Calculated properties

Formula	Space group	Theory	Result	observed
Hf₂(CN₂)N₂	P3̄m1, no. 164	DFT (r2SCAN)	vertical energy gap from the conduction band edge to the next band up 1.35 eV; minimum splitting between the top two valence bands near the VBM 0.63 eV; mh* along the lightest direction 0.66 mₑ; maximum eigenvalue of the hole effective-mass tensor 3.18 mₑ; energy separation between the VBM and the opposite-spin valence band edge 0.00 eV; splitting between the top two valence bands at the VBM 0.81 eV	-
galena (lead sulfide)	Fm3̄m, no. 225	r²SCAN+rVV10	vertical energy gap from the conduction band edge to the next band up 1.58 eV; minimum splitting between the top two valence bands near the VBM 1.82 eV; mh* along the lightest direction 0.16 mₑ; maximum eigenvalue of the hole effective-mass tensor 0.16 mₑ; energy separation between the VBM and the opposite-spin valence band edge 0.00 eV; splitting between the top two valence bands at the VBM 1.92 eV	hole mass 0.1 m_e (halite, density-of-states)
K₂HfSi₃O₉·H₂O	P2₁2₁2₁, no. 19	DFT (r2SCAN)	vertical energy gap from the conduction band edge to the next band up 0.97 eV; minimum splitting between the top two valence bands near the VBM 0.00 eV; mh* along the lightest direction 4.02 mₑ; maximum eigenvalue of the hole effective-mass tensor 33.55 mₑ; energy separation between the VBM and the opposite-spin valence band edge 0.00 eV; splitting between the top two valence bands at the VBM 0.01 eV	-
Zn2SiS4	I-4	r²SCAN+rVV10	vertical energy gap from the conduction band edge to the next band up 0.08 eV; minimum splitting between the top two valence bands near the VBM 0.39 eV; mh* along the lightest direction 0.74 mₑ; energy separation between the VBM and the opposite-spin valence band edge 0.00 eV; splitting between the top two valence bands at the VBM 0.49 eV	-
olivine-type Mg₂GeS₄	-	r²SCAN+rVV10	vertical energy gap from the conduction band edge to the next band up 0.30 eV; minimum splitting between the top two valence bands near the VBM 0.00 eV; mh* along the lightest direction 1.03 mₑ; maximum eigenvalue of the hole effective-mass tensor 2.36 mₑ; energy separation between the VBM and the opposite-spin valence band edge 0.00 eV; splitting between the top two valence bands at the VBM 0.05 eV	-
BaSi₇P₁₀	P1, no. 1	DFT (r2SCAN)	vertical energy gap from the conduction band edge to the next band up 0.33 eV; minimum splitting between the top two valence bands near the VBM 0.34 eV; mh* along the lightest direction 0.75 mₑ; maximum eigenvalue of the hole effective-mass tensor 5.55 mₑ; energy separation between the VBM and the opposite-spin valence band edge 0.00 eV; splitting between the top two valence bands at the VBM 0.61 eV	-
CsSbO(OH)₄	P1̄, no. 2	DFT (r2SCAN)	vertical energy gap from the conduction band edge to the next band up 2.26 eV; minimum splitting between the top two valence bands near the VBM 0.00 eV; mh* along the lightest direction 14.65 mₑ; maximum eigenvalue of the hole effective-mass tensor 42.38 mₑ; energy separation between the VBM and the opposite-spin valence band edge 0.00 eV; splitting between the top two valence bands at the VBM 0.08 eV	-
Ca2InGa2Si3O12F	P21/m	DFT (r2SCAN)	vertical energy gap from the conduction band edge to the next band up 1.65 eV; minimum splitting between the top two valence bands near the VBM 0.02 eV; mh* along the lightest direction 1.70 mₑ; maximum eigenvalue of the hole effective-mass tensor 26.45 mₑ; energy separation between the VBM and the opposite-spin valence band edge 0.00 eV; splitting between the top two valence bands at the VBM 0.20 eV	-
BiF₃ (bismuth trifluoride)	R3̄c, no. 167	DFT (r2SCAN)	vertical energy gap from the conduction band edge to the next band up 0.02 eV; mh* along the lightest direction 0.31 mₑ; maximum eigenvalue of the hole effective-mass tensor 0.31 mₑ; energy separation between the VBM and the opposite-spin valence band edge 0.00 eV	-
fluorite-type lead fluoride	-	DFT (r2SCAN)	vertical energy gap from the conduction band edge to the next band up 3.52 eV; minimum splitting between the top two valence bands near the VBM 1.62 eV; mh* along the lightest direction 4.60 mₑ; maximum eigenvalue of the hole effective-mass tensor 4.60 mₑ; energy separation between the VBM and the opposite-spin valence band edge 0.00 eV; splitting between the top two valence bands at the VBM 1.69 eV	-
NaCd₂InS₄	I4̄2m, no. 121	DFT (r2SCAN)	vertical energy gap from the conduction band edge to the next band up 2.03 eV; minimum splitting between the top two valence bands near the VBM 0.05 eV; mh* along the lightest direction 0.83 mₑ; maximum eigenvalue of the hole effective-mass tensor 1.14 mₑ; energy separation between the VBM and the opposite-spin valence band edge 0.00 eV; splitting between the top two valence bands at the VBM 0.12 eV	-
Li₂GeS₃ (lithium metathiogermanate)	Cmc2₁, no. 36	DFT (r2SCAN)	vertical energy gap from the conduction band edge to the next band up 0.41 eV; minimum splitting between the top two valence bands near the VBM 0.00 eV; mh* along the lightest direction 0.56 mₑ; maximum eigenvalue of the hole effective-mass tensor 3.56 mₑ; energy separation between the VBM and the opposite-spin valence band edge 0.00 eV; splitting between the top two valence bands at the VBM 0.24 eV	-
beta-strontium bromide	-	DFT (r2SCAN)	vertical energy gap from the conduction band edge to the next band up 0.85 eV; minimum splitting between the top two valence bands near the VBM 0.25 eV; mh* along the lightest direction 0.90 mₑ; maximum eigenvalue of the hole effective-mass tensor 0.90 mₑ; energy separation between the VBM and the opposite-spin valence band edge 0.00 eV; splitting between the top two valence bands at the VBM 0.44 eV	-
PON (phosphorus oxynitride)	P2₁2₁2₁, no. 19	DFT (r2SCAN)	vertical energy gap from the conduction band edge to the next band up 0.22 eV; minimum splitting between the top two valence bands near the VBM 0.00 eV; mh* along the lightest direction 1.68 mₑ; maximum eigenvalue of the hole effective-mass tensor 11.58 mₑ; energy separation between the VBM and the opposite-spin valence band edge 0.00 eV; splitting between the top two valence bands at the VBM 0.04 eV	-
BaCa₂Cd₄Zn₂P₆	C2/m, no. 12	DFT (r2SCAN)	vertical energy gap from the conduction band edge to the next band up 0.95 eV; minimum splitting between the top two valence bands near the VBM 0.00 eV; mh* along the lightest direction 0.32 mₑ; maximum eigenvalue of the hole effective-mass tensor 0.69 mₑ; energy separation between the VBM and the opposite-spin valence band edge 0.00 eV; splitting between the top two valence bands at the VBM 0.03 eV	-
Ba₂SnO₂S₂	I4/mmm, no. 139	r²SCAN+rVV10	vertical energy gap from the conduction band edge to the next band up 2.98 eV; minimum splitting between the top two valence bands near the VBM 0.00 eV; mh* along the lightest direction 0.77 mₑ; maximum eigenvalue of the hole effective-mass tensor 4.00 mₑ; energy separation between the VBM and the opposite-spin valence band edge 0.00 eV; splitting between the top two valence bands at the VBM 0.00 eV	-
AgInAlOF₅	Imma, no. 74	r²SCAN+rVV10	vertical energy gap from the conduction band edge to the next band up 3.44 eV; minimum splitting between the top two valence bands near the VBM 0.25 eV; mh* along the lightest direction 1.41 mₑ; maximum eigenvalue of the hole effective-mass tensor 9.50 mₑ; energy separation between the VBM and the opposite-spin valence band edge 0.00 eV; splitting between the top two valence bands at the VBM 0.30 eV	-
CdIn₂TiO₆	R3, no. 146	DFT (r2SCAN)	vertical energy gap from the conduction band edge to the next band up 0.84 eV; minimum splitting between the top two valence bands near the VBM 0.00 eV; mh* along the lightest direction 3.46 mₑ; maximum eigenvalue of the hole effective-mass tensor 3.82 mₑ; energy separation between the VBM and the opposite-spin valence band edge 0.00 eV; splitting between the top two valence bands at the VBM 0.19 eV	-
monoclinic NaSbS2	C2/c	r²SCAN+rVV10	vertical energy gap from the conduction band edge to the next band up 0.14 eV; minimum splitting between the top two valence bands near the VBM 0.82 eV; mh* along the lightest direction 0.23 mₑ; maximum eigenvalue of the hole effective-mass tensor 0.84 mₑ; energy separation between the VBM and the opposite-spin valence band edge 0.00 eV; splitting between the top two valence bands at the VBM 0.90 eV	-
BaCaMgCd₆P₆	P312, no. 149	DFT (r2SCAN)	vertical energy gap from the conduction band edge to the next band up 0.87 eV; minimum splitting between the top two valence bands near the VBM 0.00 eV; mh* along the lightest direction 0.37 mₑ; maximum eigenvalue of the hole effective-mass tensor 0.80 mₑ; energy separation between the VBM and the opposite-spin valence band edge 0.00 eV; splitting between the top two valence bands at the VBM 0.00 eV	-
Ba₃Sn₃Si₂O₁₃	P6̄2m, no. 189	DFT (r2SCAN)	vertical energy gap from the conduction band edge to the next band up 2.22 eV; minimum splitting between the top two valence bands near the VBM 0.00 eV; mh* along the lightest direction 2.42 mₑ; maximum eigenvalue of the hole effective-mass tensor 12.66 mₑ; energy separation between the VBM and the opposite-spin valence band edge 0.00 eV; splitting between the top two valence bands at the VBM 0.00 eV	-
CaB₃O₅(OH)	Pna2₁, no. 33	DFT (r2SCAN)	vertical energy gap from the conduction band edge to the next band up 0.61 eV; minimum splitting between the top two valence bands near the VBM 0.00 eV; mh* along the lightest direction 5.56 mₑ; maximum eigenvalue of the hole effective-mass tensor 17.16 mₑ; energy separation between the VBM and the opposite-spin valence band edge 0.00 eV; splitting between the top two valence bands at the VBM 0.08 eV	-